r2SCAN gives a neutral Al vacancy in Fr2AlSb2 (C2/c) (30-atom cell) a mean outward shift of the defect site's first shell of neighbours of -0.658 Å and a largest shift of a host atom of 1.185 Å.

r2SCAN gives the neutral silver vacancy (site 3 of 3) in Ag₄Al₃Ca₂Zn (P4̄m2, No. 115) (30-site supercell) a mean outward shift of the defect site's first shell of neighbours of -0.222 Å and a largest shift of a host atom of 0.292 Å.

HSE06 gives a neutral O vacancy (site 7 of 10) in TaNbV2O10 (P1) (28-atom cell) a mean outward shift of the defect site's first shell of neighbours of 0.798 Å and a largest shift of a host atom of 0.800 Å.

r2SCAN predicts that the neutral platinum vacancy (next to 2 Ga, 8 Pt and 2 Y) in GaPt₆Y (P4/mmm, No. 123) (32-site supercell) has a mean outward shift of the defect site's first shell of neighbours of -0.066 Å and a largest shift of a host atom of 0.217 Å.

r2SCAN predicts that neutral antisite magnesium on the gold sublattice in AuCu₂Mg (P4/mmm, No. 123) (32-site supercell) has a mean outward shift of the defect site's first shell of neighbours of 0.027 Å and a largest shift of a host atom of 0.073 Å.

r2SCAN gives a neutral V vacancy in TiAlV2C4 (P-1) (32-atom cell) a mean outward shift of the defect site's first shell of neighbours of 0.076 Å and a largest shift of a host atom of 0.115 Å.

PBEsol gives the neutral hafnium vacancy in Ba₃Hf₂MnO₉ (P3̄m1, No. 164) (30-site supercell) a mean outward shift of the defect site's first shell of neighbours of 0.144 Å and a largest shift of a host atom of 0.224 Å.

r2SCAN predicts that a neutral Se vacancy (3-fold site) in Cs2Li2ThSe4 (C2/m) (27-atom cell) has a mean outward shift of the defect site's first shell of neighbours of -0.013 Å and a largest shift of a host atom of 0.072 Å.

r2SCAN gives the neutral rhodium vacancy in CuFeGa₂Rh₄ (P4/mmm, No. 123) (32-site supercell) a mean outward shift of the defect site's first shell of neighbours of -0.080 Å and a largest shift of a host atom of 0.129 Å.

r2SCAN gives a neutral Ga-on-Pt antisite (site 3 of 4) in Hf2Pt9Ga (P4/mmm) (24-atom cell) a mean outward shift of the defect site's first shell of neighbours of -0.027 Å and a largest shift of a host atom of 0.058 Å.

r2SCAN predicts that the neutral palladium vacancy (next to 2 Ni, 2 Pd and 6 Si) in IrNi₄Pd₃Si₈ (Cm, No. 8) (32-site supercell) has a mean outward shift of the defect site's first shell of neighbours of -0.086 Å and a largest shift of a host atom of 0.229 Å.

r2SCAN gives the neutral zirconium vacancy (14-fold site) in Pd₅Zr₃ (P4/mmm, No. 123) (32-site supercell) a mean outward shift of the defect site's first shell of neighbours of -0.004 Å and a largest shift of a host atom of 0.447 Å.

r2SCAN predicts that neutral antisite zinc on the platinum sublattice in CuPt₂Zn (I4/mmm, No. 139) (32-site supercell) has a mean outward shift of the defect site's first shell of neighbours of -0.016 Å and a largest shift of a host atom of 0.082 Å.

r2SCAN predicts that the neutral iridium vacancy in Co₂IrNi (I4̄m2, No. 119) (32-site supercell) has a mean outward shift of the defect site's first shell of neighbours of -0.036 Å and a largest shift of a host atom of 0.058 Å.

r2SCAN gives the neutral silicon vacancy (site 3 of 3) in GaIr₃Si₄Y₂ (P4̄m2, No. 115) (30-site supercell) (remark: doubtful: a label or description may not fit the structure that was computed) a mean outward shift of the defect site's first shell of neighbours of -0.360 Å.

r2SCAN gives a neutral Si vacancy (4-fold site) in Sr2Pt4NiSi3 (P-4m2) (30-atom cell) a mean outward shift of the defect site's first shell of neighbours of 0.181 Å and a largest shift of a host atom of 0.185 Å.

r2SCAN predicts that neutral antisite silver on the arsenic sublattice (site 1 of 2) in AgAs₅Ba₈ (I4̄, No. 82) (28-site supercell) has a mean outward shift of the defect site's first shell of neighbours of 0.139 Å and a largest shift of a host atom of 0.182 Å.

r2SCAN predicts that neutral antisite rhodium on the palladium sublattice in Pd₂Rh₅Ru (I4/mmm, No. 139) (32-site supercell) has a mean outward shift of the defect site's first shell of neighbours of -0.019 Å and a largest shift of a host atom of 0.021 Å.

r2SCAN gives the neutral carbon vacancy (site 1 of 3) in C₆Hf₅Zr (P3̄m1, No. 164) (36-site supercell) a mean outward shift of the defect site's first shell of neighbours of 0.106 Å and a largest shift of a host atom of 0.108 Å.

r2SCAN predicts that the neutral fluorine vacancy in FO₄PW (C2/c, No. 15) (28-site supercell) has a mean outward shift of the defect site's first shell of neighbours of -0.707 Å and a largest shift of a host atom of 0.713 Å.

PBEsol predicts that the neutral nickel vacancy in NiO₄Rb₄ (C2/m, No. 12) (36-site supercell) has a mean outward shift of the defect site's first shell of neighbours of 0.401 Å and a largest shift of a host atom of 1.748 Å.

r2SCAN predicts that the neutral gallium vacancy (next to 3 As, 1 Ga, 1 In and 1 Sb) in AsGa₃InSb₃ (Cm, No. 8) (32-site supercell) has a mean outward shift of the defect site's first shell of neighbours of 0.121 Å and a largest shift of a host atom of 0.411 Å.

r2SCAN gives the neutral hafnium vacancy (site 3 of 6) in CHf₆N₆Zr (R3m, No. 160) (42-site supercell) a mean outward shift of the defect site's first shell of neighbours of 0.112 Å and a largest shift of a host atom of 0.122 Å.

r2SCAN predicts that neutral antisite carbon on the nickel sublattice in CCo₂NiSc (P4/mmm, No. 123) (30-site supercell) has a mean outward shift of the defect site's first shell of neighbours of -0.579 Å and a largest shift of a host atom of 0.580 Å.